YSi3N5 (space group P212121), S_N defect, Wyckoff position 4a (0.18, 0.7, 0.7) by r2SCAN with HSE06 band edges → zero phonon line (hole capture at charge -1) 3.78 eV, relaxation energy (hole capture at charge -1) 1.17 eV, mean phonon energy (hole capture at charge -1) 62 meV, lower bound on the Huang Rhys factor (hole capture at charge -1) 18.9, classical barrier to nonradiative capture (hole capture at charge -1) 1.46 eV, emission peak if radiative (hole capture at charge -1) 2.61 eV
Sc4O (space group Cmce), (110) surface, ending in 2 Sc over 2 Sc and, on the other side, ending in O over 2 Sc by r2SCAN meta-GGA → mean surface energy 1.42 J/m², mean tensile surface stress averaged over directions 0.0 N/m
NbAs (niobium arsenide) (space group P-6m2), (10-11) surface, outermost layer As, subsurface Nb and, on the other side, outermost layer Nb, subsurface As by r2SCAN meta-GGA → mean surface energy 1.92 J/m², mean tensile surface stress averaged over directions 2.0 N/m
TmPtAl(001) slab (space group Pnma), outermost layer Tm, subsurface Pt by r2SCAN meta-GGA → work function 3.4 eV
huanzalaite (magnesium tungstate), Nb_W defect by r2SCAN with HSE06 band edges → transition level above valence band (0/-1) 1.15 eV, transition level below conduction band (0/-1) 3.70 eV
Sb2S3 (antimony trisulfide) (space group P-1), self-trapped hole polaron by r2SCAN+rVV10 (remark: no self-trapped carrier was found) → trapping energy 0.00 eV
wurtz-stannite Ag2ZnSiS4, Li_Zn defect, growth conditions most conducive to defect formation by r2SCAN with HSE06 band edges (remark: further charges may be stable) → formation energy with Fermi level in mid gap -0.34 eV
cubic lanthanum oxide, Li_i defect, growth conditions most conducive to defect formation by r2SCAN with HSE06 band edges (remark: further charges may be stable) → formation energy with Fermi level in mid gap -1.18 eV
Hf2TiS6 (space group C2/m), Nb_Hf defect by HSE06 hybrid DFT → transition level above valence band (+1/0) 0.83 eV, transition level below conduction band (+1/0) 0.48 eV
AgCd2InS4 (space group I-42m), Tm_Cd defect by r2SCAN+rVV10 with HSE06 band edges (remark: 4f levels left out) → transition level above valence band (+1/0) 1.74 eV, transition level below conduction band (+1/0) 0.02 eV
MgCr2Se4 (space group Fd-3m), (100) surface, ending in half a plane of Mg over 2 Se, from the bulk band edges by r2SCAN meta-GGA → electron affinity 4.6 eV
BeSiAsP(110) slab (space group I212121), outermost layer BeSiAs2, subsurface BeSiP2, from the bulk band edges by r2SCAN meta-GGA → electron affinity 4.4 eV
ZnGaON (space group Pca21), Ni_Zn defect by r2SCAN with HSE06 band edges (remark: further charges may be stable) → transition level above valence band (+1/0) 0.99 eV, transition level below conduction band (+1/0) 1.69 eV
Cu2GaBS4 (space group I-4), Ga vacancy by r2SCAN with HSE06 band edges (remark: further charges may be stable) → unpaired electrons (charge -1) 2, unpaired electrons (charge -2) 1, unpaired electrons (charge -3) 0.00
HgCd3Se4 (space group Pmn21), Se on Hg's site by r2SCAN+rVV10 with HSE06 band edges → zero phonon line (electron capture at charge +1) 0.83 eV, relaxation energy (electron capture at charge +1) 0.61 eV, mean phonon energy (electron capture at charge +1) 16 meV, lower bound on the Huang Rhys factor (electron capture at charge +1) 37.9, classical barrier to nonradiative capture (electron capture at charge +1) 0.02 eV
Sr(NO3)2 (strontium nitrate) (space group Pa-3), O_i defect, at the chemical potentials of the host's decomposition phases by r2SCAN with HSE06 band edges → formation energy with Fermi level in mid gap 2.95 eV